Computed values

When the Mo_Al defect near the amorphous Al2O3/1L MoS2 interface (2.3 Å into the amorphous Al2O3 from interface 1, at a site bonded to 4 O) is calculated with HSE06+D3(BJ) (remark: one site in one model; one charge is only metastable; includes a wider rearrangement of the stack; not converged with the cell's size; a broken-symmetry spin state; its depth differs with its charge; this method missed its lab check; includes rebonding), the optical (-1 → 0) transition level above the monolayer MoS2 VBM is 1.92 eV, the reorganization energy in the final charge state, q = -1 → 0 is 1.04 eV and the ΔQ = (Σ mi ΔR_i²)^½ between charge states 0 and -1 is 12.9 amu^½ Å.